DFT results

- Cs6 Mn2 O5 (P4_2/mnm): PBE+U enthalpy of formation -1.5 eV/atom